First-principles data

HfZr2Pt3Al3 [Amm2, #38] was studied in HSE06 hybrid DFT (remark: doubtful: the cells may differ in a second way, such as a distortion that only some of them made, so their differences needn't come from the stated change), where its density of states within about 0.4 eV of the Fermi energy equals 0.494 states/eV per atom.
A (100)-oriented surface of alumina (Al2O3) [Cmc2_1, #36] (14.6 Å thick) was studied in HSE06 hybrid DFT, where its theoretical VBM–CBM gap equals 3.61 eV. Experiment gives bulk Al2O3 (phase not stated) a band gap of 8.7 eV (approximate value).
The (010) surface of Cs2LiSb [Cmcm] (13.1 Å film) was studied in HSE06 hybrid DFT, where its conduction band minimum below the vacuum level equals 2.27 eV.
the KNaSmNbO5(100) surface [P4/nmm, #129] (5.6 Å thick) was studied in DFT (PBEsol), where its magnetic moment per atom equals 0.56 μ_B/atom.
Within r2SCAN+SOC, a selenium substitutional on boron (Se_B) in AlB2-type scandium diboride (1 out of 16) is found to have a substitution energy E_sub of 1.88 eV.
Within HSE06 hybrid DFT, the (100) surface of Cs2TeCl4Br2 [I4/mmm] (11.3 Å film) is found to have an average nearest-neighbour interatomic distance of 2.830 Å, a film thickness t from the outermost nuclear positions of 11.25 Å and a shortest interatomic distance d_min of 2.497 Å.
Within HSE06 hybrid DFT, the Cu5Al2Si(100) surface [I4/mmm, #139] (7.5 Å thick) is found to have a theoretical VBM–CBM gap of 0.00 eV.
the KTlI2(11-20) surface [R-3m, #166] (9.8 Å thick) was studied in DFT-LDA, where its γ_surf equals 0.22 J m-2.